Calculated properties

When NiPt₅Al₂ in I4/mmm is calculated with DFT (r2SCAN) (remark: doubtful: the cell and its end members may not have kept one structure), the energy of mixing from Ni3Al and Pt3Al in the Pm-3m structure is -27.96 meV/atom.